With r²SCAN on r²SCAN+rVV10 geometries, we obtain for a C atom (in C4H10AlO3; bonded to 3 H and C) of the adsorbed product of the step O-AlEt2* + O3 → O-AlEt(CH2CH2-OOOH)* (earlier: AlEt3 monomer binds at O-H and loses Et as C2H6) on hydroxylated α-Al2O3(0001) surface with 15.3 bridging OH groups per nm² (at a coverage of 0.73/nm²) (remark: the product may have lower forms) a C Bader charge (ground state) of 0.06 e, a final-state Bader charge of C, including the core-hole charge of -1.08 e and a ΔN_Bader of the adsorbate (core-hole state minus ground state, overestimates charge transfer) of 0.08. Calculations on a C atom (in C8H19MoN2S; bonded to 3 H and C; one of 6 alike) of the adsorbed product of the step O-Mo(NtBu)2(NMe2)* + H2S → O-Mo(NtBu)2(SH)* + HNMe2 (earlier: Mo(NtBu)2(NMe2)2 binds at O-H and loses NMe2 as HNMe2) on α-cristobalite SiO2(101) with 4.9 single silanols per nm² (coverage 0.61 per nm²) with r²SCAN on r²SCAN+rVV10 geometries (remark: the product may have lower forms) yield a C Bader charge (ground state) of 0.04 e, a final-state Bader charge of C, including the core-hole charge of -1.09 e, a ΔN_Bader of the adsorbate (core-hole state minus ground state, overestimates charge transfer) of 0.08 and a range (max − min) of C 1s shifts over like atoms in the initial-state approximation of 0.21 eV. With r²SCAN on r²SCAN+rVV10 geometries, we obtain for a C atom (in C2H6InO; bonded to 3 H and In) of the adsorbed product of the step O-InMe2* + H2O2 → O-InMe(OMe)* + H2O (earlier: InMe3 binds at O-H and loses Me as CH4) on hydroxylated bixbyite In2O3(111), with 3.4 bridging OH per nm² (coverage 0.56 per nm²) (remark: the product may have lower forms) a C Bader charge (ground state) of -0.35 e, a final-state Bader charge of C, including the core-hole charge of -1.19 e and a ΔN_Bader of the adsorbate (core-hole state minus ground state, overestimates charge transfer) of 0.20. With r²SCAN on r²SCAN+rVV10 geometries, we obtain for a C atom (bonded to 3 H and C; one of 2 alike) of intact adsorbed HNEt2 on pristine copper (111) substrate (at a coverage of 1.14/nm²) (remark: the hole is probably overscreened in this small cell) a final-state Bader charge of C, including the core-hole charge of -1.12 e and a ΔN_Bader of the adsorbate (core-hole state minus ground state, overestimates charge transfer) of 0.35. With r²SCAN on r²SCAN+rVV10 geometries, we obtain for a C atom (in CH3; bonded to 3 H, and to Si of the surface; one of 2 alike) of reacted InMe3 (split into CH3In (on N) and 2 × CH3 (on Si)) on bare β-Si3N4(10-10) (coverage 0.76 per nm²) (remark: other products may be lower) a C Bader charge (ground state) of -0.73 e, a final-state Bader charge of C, including the core-hole charge of -1.44 e, a ΔN_Bader of the adsorbate (core-hole state minus ground state, overestimates charge transfer) of 0.22 and a range (max − min) of C 1s shifts over like atoms in the initial-state approximation of 0.18 eV. Calculations on a C atom (bonded to H and 2 C; C-C 1.40 to 1.46 Å) of intact adsorbed Pt(MeCp)Me3 on distorted, bare (100) slab of cubic TaN (at a coverage of 0.65/nm²) with r²SCAN on r²SCAN+rVV10 geometries (remark: the thin slab distorts; the surface is metastable, as it has a lower form; partly dissociated, with a bond stretched by over 18%) yield a C Bader charge (ground state) of -0.07 e, a final-state Bader charge of C, including the core-hole charge of -1.24 e and a ΔN_Bader of the adsorbate (core-hole state minus ground state, overestimates charge transfer) of 0.65. Calculations on a C atom (in CH3; bonded to 3 H, and to Ga of the surface) of reacted AlMe2Cl (split into CH3AlCl (on Ga and O) and CH3 (on Ga)) on bare β-Ga2O3(010) (coverage 0.73 per nm²) with r²SCAN on r²SCAN+rVV10 geometries (remark: the surface is metastable, as it has a lower form; other products may be lower) yield a C Bader charge (ground state) of -0.43 e, a final-state Bader charge of C, including the core-hole charge of -1.25 e and a ΔN_Bader of the adsorbate (core-hole state minus ground state, overestimates charge transfer) of 0.40. Calculations on a C atom (in C11H10Co2O5; bonded to H, C and 2 Co) of the adsorbed product of the step CCTBA → CO* + C11H10Co2O5* (CCTBA dissociates at its Co-C bond) on bare Al(111) (coverage 0.91 per nm²) with r²SCAN on r²SCAN+rVV10 geometries (remark: the product may have lower forms; a charge-transfer final state, so the main line may lie higher) yield a final-state Bader charge of C, including the core-hole charge of -1.24 e and a ΔN_Bader of the adsorbate (core-hole state minus ground state, overestimates charge transfer) of 0.81. Calculations on a C atom (bonded to O and Co) of intact adsorbed CoCp(CO)2 on bare, unpassivated (10-10) AlN (at a coverage of 1.08/nm²) with r²SCAN on r²SCAN+rVV10 geometries yield a C Bader charge (ground state) of 0.74 e. With r²SCAN on r²SCAN+rVV10 geometries, we obtain for a C atom (in C12H9Co2O6; bonded to C and 2 Co, and to 2 Ru of the surface) of reacted dicobalt hexacarbonyl tert-butylacetylene (split into C12H9Co2O6 (on O and Ru) and H (on Ru)) on Ru(0001), with a quarter layer of O in hcp hollows (2×2) (coverage 0.57 per nm²) (remark: other products may be lower) a C Bader charge (ground state) of -0.58 e, a final-state Bader charge of C, including the core-hole charge of -1.20 e and a ΔN_Bader of the adsorbate (core-hole state minus ground state, overestimates charge transfer) of 1.04. Calculations on a C atom (bonded to H, 2 C and Hf; one of 10 alike) of intact adsorbed HfCp2Cl2 on 0.5 ML O(3-fold hollow)/Mo(110)-(2×1) (at a coverage of 0.89/nm²) with r²SCAN on r²SCAN+rVV10 geometries (remark: the hole is probably overscreened in this small cell) yield a final-state Bader charge of C, including the core-hole charge of -1.30 e and a ΔN_Bader of the adsorbate (core-hole state minus ground state, overestimates charge transfer) of 0.61. With r²SCAN on r²SCAN+rVV10 geometries, we obtain for a C atom (bonded to H, C and N; one of 2 alike) of intact adsorbed 1,3-dimethylimidazol-2-ylidene on hydroxylated anatase TiO2 (001) facet with 4.7 singly coordinated OH groups per nm² (at a coverage of 0.78/nm²) (remark: the real surface's full reconstruction is left out; at best metastable, as a reacted form is lower) a C Bader charge (ground state) of 0.40 e, a final-state Bader charge of C, including the core-hole charge of -0.77 e and a ΔN_Bader of the adsorbate (core-hole state minus ground state, overestimates charge transfer) of 0.16. With r²SCAN on r²SCAN+rVV10 geometries, we obtain for a C atom (bonded to 2 H and 2 C; one of 2 alike) of intact adsorbed BuSH on pristine cobalt (0001) substrate (at a coverage of 1.19/nm²) (remark: at best metastable, as a reacted form is lower) a C Bader charge (ground state) of 0.04 e and a range (max − min) of C 1s shifts over like atoms in the initial-state approximation of 0.29 eV. Calculations on a C atom (bonded to O and 2 C, and to Pd of the surface; C-O 1.34 Å, C-C 1.43 to 1.49 Å, C-surface Pd 2.23 Å) of intact adsorbed acetylacetone (enol) on bare Pd(111) (coverage 0.95 per nm²) with r²SCAN on r²SCAN+rVV10 geometries yield a C Bader charge (ground state) of 0.56 e, a final-state Bader charge of C, including the core-hole charge of -0.54 e and a ΔN_Bader of the adsorbate (core-hole state minus ground state, overestimates charge transfer) of 0.90. With r²SCAN on r²SCAN+rVV10 geometries, we obtain for a C atom (in C5H7O2; bonded to 3 H and C; one of 2 alike) of reacted acetylacetone (enol) (split into C5H7O2 (on Y) and H (on O)) on hydroxylated cubic bixbyite Y2O3(111) (3.1 bridging OH/nm²) (at a coverage of 0.52/nm²) (remark: other products may be lower) a C Bader charge (ground state) of -0.08 e, a final-state Bader charge of C, including the core-hole charge of -1.13 e, a ΔN_Bader of the adsorbate (core-hole state minus ground state, overestimates charge transfer) of 0.12 and a range (max − min) of C 1s shifts over like atoms in the initial-state approximation of 0.07 eV. Calculations on a C atom (in C2H5S; bonded to 3 H and C) of reacted EtSH (split into C2H5S (on Zr) and H (on O)) on bare, unpassivated (001) surface of the monoclinic polymorph of ZrO2 (at a coverage of 0.93/nm²) with r²SCAN on r²SCAN+rVV10 geometries (remark: the surface is metastable, as it has a lower form; other products may be lower) yield a C Bader charge (ground state) of 0.07 e, a final-state Bader charge of C, including the core-hole charge of -1.07 e and a ΔN_Bader of the adsorbate (core-hole state minus ground state, overestimates charge transfer) of 0.17. Calculations on titanium in an interstitial position in 4H-carborundum (4H, q = +4) with DFT-r2SCAN yield an average Bader charge of 3 C atoms 2.0 Å from the defect center of -2.41 e, an average Bader charge of 3 Si atoms 2.3 Å from the defect center of 2.62 e, an average Bader charge of 3 C atoms 2.4 Å from the defect center of -2.63 e, an average Bader charge of 3 Si atoms 2.5 Å from the defect center of 2.66 e and an average Bader charge of 3 C atoms 3.7 Å from the defect center of -2.72 e. Calculations on a C atom (bonded to O and Mo, and to La of the surface) of intact adsorbed Mo(CO)6 on clean (0001) surface of hexagonal La2O3 (at a coverage of 0.83/nm²) with r²SCAN on r²SCAN+rVV10 geometries (remark: a bond of the surface opens) yield a C Bader charge (ground state) of 0.72 e. Calculations on a C atom (bonded to 3 H and N; one of 6 alike) of intact adsorbed HfCp(NMe2)3 on clean p(2×2)-reconstructed Si0.5Ge0.5(100) surface with asymmetric dimers (at a coverage of 0.82/nm²) with r²SCAN on r²SCAN+rVV10 geometries (remark: one random arrangement of the alloy; partly dissociated, with a bond stretched by over 18%; at best metastable, as a reacted form is lower) yield a C Bader charge (ground state) of 0.42 e, a final-state Bader charge of C, including the core-hole charge of -0.75 e, a ΔN_Bader of the adsorbate (core-hole state minus ground state, overestimates charge transfer) of 0.13 and a range (max − min) of C 1s shifts over like atoms in the initial-state approximation of 0.58 eV. Calculations on a C atom (bonded to H, 2 C and Co; one of 5 alike) of intact adsorbed CoCp(CO)2 on bare, unpassivated (-111) surface of the monoclinic polymorph of HfO2 (at a coverage of 0.76/nm²) with r²SCAN on r²SCAN+rVV10 geometries yield a C Bader charge (ground state) of -0.15 e, a final-state Bader charge of C, including the core-hole charge of -1.23 e, a ΔN_Bader of the adsorbate (core-hole state minus ground state, overestimates charge transfer) of 0.20 and a range (max − min) of C 1s shifts over like atoms in the initial-state approximation of 0.14 eV. With r²SCAN on r²SCAN+rVV10 geometries, we obtain for a C atom (bonded to 2 H and 2 C; one of 2 alike) of intact adsorbed trimethyl(pyrrolidino)silane on bare W(110) (coverage 0.88 per nm²) a C Bader charge (ground state) of 0.00 e, a final-state Bader charge of C, including the core-hole charge of -1.09 e, a ΔN_Bader of the adsorbate (core-hole state minus ground state, overestimates charge transfer) of 0.43 and a range (max − min) of C 1s shifts over like atoms in the initial-state approximation of 0.06 eV. With r²SCAN on r²SCAN+rVV10 geometries, we obtain for a C atom (in C4H10Al; bonded to 3 H and C; one of 2 alike) of reacted AlEt3 (split into C4H10Al (on Ge) and C2H5 (on Ge)) on clean Ge(100)-p(2×2) surface with asymmetric dimers (at a coverage of 0.78/nm²) (remark: other products may be lower) a C Bader charge (ground state) of -0.01 e, a final-state Bader charge of C, including the core-hole charge of -1.11 e, a ΔN_Bader of the adsorbate (core-hole state minus ground state, overestimates charge transfer) of 0.13 and a range (max − min) of C 1s shifts over like atoms in the initial-state approximation of 0.09 eV. Calculations on a C atom (in C6H5CoO; bonded to O and Co, and to 3 Ni of the surface) of the adsorbed product of the step CoCp(CO)2 → Co(C5H5)(CO)* + CO* on pristine nickel (111) substrate (at a coverage of 1.20/nm²) with r²SCAN on r²SCAN+rVV10 geometries (remark: the product may have lower forms) yield a C Bader charge (ground state) of 0.49 e, a final-state Bader charge of C, including the core-hole charge of -0.21 e and a ΔN_Bader of the adsorbate (core-hole state minus ground state, overestimates charge transfer) of 1.07. With r²SCAN on r²SCAN+rVV10 geometries, we obtain for a C atom (bonded to H and 2 C) of intact adsorbed acetylacetone (enol) on bare Cu2O(111) (coverage 0.81 per nm²) (remark: another termination may be more stable; the surface is metastable, as it has a lower form; includes a rearrangement of the slab) a C Bader charge (ground state) of 0.12 e. Calculations on a C atom (bonded to H, 2 C and Pt) of intact adsorbed Pt(MeCp)Me3 on bare Rh(111) (coverage 1.01 per nm²) with r²SCAN on r²SCAN+rVV10 geometries (remark: partly dissociated, with a bond stretched by over 18%) yield a C Bader charge (ground state) of -0.09 e, a final-state Bader charge of C, including the core-hole charge of -0.99 e and a ΔN_Bader of the adsorbate (core-hole state minus ground state, overestimates charge transfer) of 0.85. Calculations on a C atom (bonded to 2 H, C and Ru, and to Ru of the surface) of intact adsorbed (2,4-dimethylpentadienyl)(ethylcyclopentadienyl)ruthenium on bare, unpassivated (110) RuAl (at a coverage of 1.00/nm²) with r²SCAN on r²SCAN+rVV10 geometries (remark: partly dissociated, with a bond stretched by over 18%) yield a C Bader charge (ground state) of -0.32 e, a final-state Bader charge of C, including the core-hole charge of -1.16 e and a ΔN_Bader of the adsorbate (core-hole state minus ground state, overestimates charge transfer) of 0.85. Calculations on C bound to the N vacancy in molybdenum mononitride (MoN) in Pnma (C coordinated by 6 Mo) with DFT-r2SCAN yield a net Bader charge of carbon of -1.37 e and a Bader atomic volume of carbon of 9.2 Å³. Calculations on a C atom (bonded to H, 2 C and Hf; one of 5 alike) of intact adsorbed HfCp(NMe2)3 on bare, unpassivated (110) InP (at a coverage of 0.68/nm²) with r²SCAN on r²SCAN+rVV10 geometries yield a C Bader charge (ground state) of -0.15 e, a final-state Bader charge of C, including the core-hole charge of -1.27 e, a ΔN_Bader of the adsorbate (core-hole state minus ground state, overestimates charge transfer) of 0.13 and a range (max − min) of C 1s shifts over like atoms in the initial-state approximation of 0.22 eV. Calculations on a C atom (in C5H7O2; bonded to 3 H and C; one of 2 alike) of reacted acetylacetone (enol) (split into C5H7O2 (on Zn) and H (on O)) on wurtzite (B4) ZnO with a bare (10-10) surface (at a coverage of 0.75/nm²) with r²SCAN on r²SCAN+rVV10 geometries (remark: other products may be lower) yield a C Bader charge (ground state) of -0.03 e, a final-state Bader charge of C, including the core-hole charge of -1.13 e and a ΔN_Bader of the adsorbate (core-hole state minus ground state, overestimates charge transfer) of 0.14. With r²SCAN on r²SCAN+rVV10 geometries, we obtain for a C atom (bonded to N and 3 C) of intact adsorbed tBuNH2 on bare Pnma-NiSi(010) (shortest cell edge along b) (at a coverage of 0.89/nm²) (remark: the thin slab distorts; the surface is metastable, as it has a lower form) a C Bader charge (ground state) of 0.31 e. With r²SCAN on r²SCAN+rVV10 geometries, we obtain for a C atom (in C3H10NOSn; bonded to 3 H and N; one of 2 alike) of the adsorbed product of the step O-SnMe(NMe2)2* + H2O → O-SnMe(NMe2)(OH)* + HNMe2 (earlier: SnMe(NMe2)3 binds at O-H and loses NMe2 as HNMe2) on amorphous InGaZnO4 bearing 6.9 OH groups per square nanometer (at a coverage of 0.86/nm²) (remark: one small patch, and a learned potential made the glass; the surface is metastable, as it has a lower form; the product may have lower forms) a C Bader charge (ground state) of 0.34 e, a final-state Bader charge of C, including the core-hole charge of -0.78 e, a ΔN_Bader of the adsorbate (core-hole state minus ground state, overestimates charge transfer) of 0.17 and a range (max − min) of C 1s shifts over like atoms in the initial-state approximation of 0.22 eV.